{"formula": "chlorine substituting for oxygen in amorphous indium gallium zinc oxide (In:Ga:Zn = 1:3:6)", "case": "site average, EF at the conduction-band edge, referenced to ½Cl2 and ½O2", "xc": "r2SCAN meta-GGA", "remark": "a learned potential made the glass; not checked against measurements; some of its traps are shallow in r2SCAN, and may ionise in a larger cell", "formation energy (charge -1) [eV]": 2.58}
{"formula": "calcium- and hafnium-codoped wurtzite AlN, with 8.33% and 8.33% of cation sites occupied, respectively", "case": "(0001) film, εxx = εyy = +3%, single SQS cell (Al40Ca4Hf4N48)", "xc": "DFT-LDA", "remark": "not checked against measurements", "lattice constant a [Å]": 3.281, "lattice constant c [Å]": 4.852}
{"formula": "(111)-oriented polar orthorhombic Hf0.5Zr0.5O2 (space group Pca2_1) between short-circuited (0001)-oriented ruthenium electrodes", "case": "6 cation planes thick, ordered alloy, hcp Ru strained to fit the film, abrupt single-domain model, polarization counted from cubic fluorite, with W in place of all the outermost cations and 1 O added for each outermost cation at its top interface, polarized toward the top interface", "xc": "LDA on r²SCAN+rVV10 geometries", "remark": "the same calculation in HSE06 missed its lab check; the film became distorted at an interface", "electron barrier (interface that the polarization points away from) [eV]": 1.47, "electron barrier (interface that the polarization points toward) [eV]": 1.17, "hole barrier (interface that the polarization points away from) [eV]": 2.57, "hole barrier (interface that the polarization points toward) [eV]": 2.87}
{"formula": "the gas-phase dissociative electron attachment e⁻ + Te(SiMe3) → Te⁻ + SiMe3", "xc": "PBE0-D3(BJ)//ωB97X-D3(BJ)", "remark": "not checked against measurements", "thermochemical threshold energy at 0 K [eV]": 1.01}
{"formula": "SiO2 on 4H-SiC(0001) and (000-1) (model 3)", "case": "Si atom (bonded to 4 O at 1.61 to 1.62 Å; 5.6 Å into the amorphous SiO2 from the interface at the C face (000-1) of 4H-SiC) in a stack", "xc": "PBEsol ΔSCF on HSE06 geometries", "remark": "atoms' shifts narrowly missed their lab check; one small model of the interface; the frozen core made Si's shifts 12% too large in test molecules; includes this model's interface dipole", "core-level Si 2p binding-energy shift (relative to the mean line inside the 4H-SiC) [eV]": 2.85, "initial-state part of the Si 2p shift (relative to the mean line inside the 4H-SiC) [eV]": 1.23, "final-state (screening) part of the Si 2p shift (relative to the mean line inside the 4H-SiC) [eV]": 1.62}
{"formula": "wurtzite gallium mononitride", "case": "interstitial oxygen (O(i)), charge 0, atom: O with 1 N at 1.46 Å and 2 Ga at 1.81 to 1.95 Å, part of the defect", "xc": "r2SCAN meta-GGA", "Bader charge of O (ground state) [e]": -0.95}
{"formula": "hydroxylated α-Al2O3(0001), with 15.3 bridging OH per nm²", "case": "F atom (in F5Mo; bonded to Mo; accepting an H bond from O; one of 4 alike) of the adsorbed product of the step O-H* + MoF6 → O-MoF5* + HF, coverage 0.73 per nm²", "xc": "HSE06 ΔSCF on r²SCAN+rVV10 geometries", "remark": "not checked against measurements; the product may have lower forms; less sure, as electrons probably drifted into a level that the hole pulls down", "core-level F 1s binding-energy shift (relative to F bonded to Mo in gaseous MoF6) [eV]": -3.30}
{"formula": "planar-constrained hexagonal h-Al0.75Sc0.25N with 50% of the cations replaced by Ga", "case": "0 GPa, Ga24Sc12Al12N48 quasirandom supercell, single configuration", "xc": "r²SCAN+rVV10", "mean Bader charge of Ga [e]": 1.69, "mean Bader charge of Al [e]": 2.51, "mean Bader charge of Sc [e]": 1.89, "mean Bader charge of N [e]": -1.95}
{"formula": "C2H3O2S⁻ dissolved in water", "case": "singlet, protonated at thiol S; ligand, in any protonation state: thioglycolate", "xc": "ωB97M-V/SMD//B3LYP-D4 with 12 explicit outer waters", "mean total intrinsic atomic orbital charge on the outer waters [e]": -0.35}
{"formula": "an O vacancy near the interface of HfO2/SiO2 on Si0.75Ge0.25(001) strained to Si", "case": "0.7 Å into the amorphous SiO2 from interface 1, the upper (001) face of Si0.75Ge0.25 against SiO2, total charge 0, reaction: Si-Si + H2 → Si-H + H-Si", "xc": "HISS", "remark": "one path at one site in one model; the reactants have a lower arrangement; not checked against measurements", "forward barrier [eV]": 1.32, "reaction energy (final less initial state) [eV]": -1.35}
{"formula": "amorphous In-Ga-Zn-O (In:Ga:Zn = 2:2:1)", "case": "Ga atom (bonded to 5 O at 1.87 to 2.24 Å), quenched, defect-free, sample ID 2", "xc": "LAK on r²SCAN geometries", "remark": "such values missed their lab check; a learned potential made the glass", "quadrupole coupling C_Q of ⁷¹Ga [MHz]": -23.0}
{"formula": "amorphous In-Zn mixed oxide with a molar In-to-Zn ratio of 1:5", "case": "O atom (bonded to 1 In and 3 Zn; 3.75 Å from the defect) at interstitial H (charge -1; as a hydroxyl; nearest metals Zn at 2.3 Å, Zn at 2.3 Å, Zn at 2.6 Å, Zn at 2.7 Å and Zn at 2.9 Å)", "xc": "LAK on r²SCAN geometries", "remark": "such values missed their lab check; a learned potential made the glass; it may ionize in a larger cell; metals trap two of the electrons, and in HSE06 such forms are almost never as stable as charge +1", "quadrupole coupling C_Q of ¹⁷O [MHz]": -1.87}
{"formula": "zinc-blende indium monophosphide", "sg": "No. 216", "case": "interstitial copper (Cu(i)), under the most favourable growth conditions for the dopant, Δμ_Cu = 0 eV relative to the elemental phase", "xc": "r²SCAN+rVV10 with HSE06 band edges + a hydrogenic model with r²SCAN's band mass", "remark": "a lower state may be missing; not checked against measurements", "formation energy with Fermi level at valence band top (charge 0) [eV]": 1.73}
{"formula": "LuAgSn", "sg": "No. 186", "case": "r2SCAN-optimized geometry", "xc": "r2SCAN meta-GGA", "product ρλ of resistivity and mean free path (constant mean free path, along a) [×10⁻¹⁶ Ω m²]": 50.1, "product ρλ of resistivity and mean free path (constant mean free path, along c) [×10⁻¹⁶ Ω m²]": 112, "product ρλ of resistivity and mean free path (constant mean free path, from the conductivity's mean over directions) [×10⁻¹⁶ Ω m²]": 61.4}
{"formula": "freestanding (001)-oriented antipolar Pbca HfO2 thin film with a thickness of 6 cation layers", "case": "both surfaces with 2 × (2 F in place of one O) per 52 Å² cell each, indexed to a 10.0 Å × 5.2 Å × 5.0 Å cell", "xc": "r²SCAN+rVV10", "remark": "not checked against measurements", "change from the bulk in the spacing between cation layers 1 and 2 (counted from the surface, mean of both faces) [%]": -6.2, "change from the bulk in the spacing between cation layers 2 and 3 (counted from the surface, mean of both faces) [%]": 1.4, "change from the bulk in the spacing between cation layers 3 and 4 (counted from the surface, mean of both faces) [%]": -0.3}
{"formula": "I41/amd TiO2 (anatase) as a freestanding (001) slab 6 cation layers thick", "case": "uncapped, lattice free to relax in plane, pre-relaxation areas", "xc": "r²SCAN+rVV10", "remark": "the same calculation in HSE06 missed its lab check; the k-mesh can miss a band edge", "ionisation energy (from the bulk band edge, mean of both faces) [eV]": 7.48}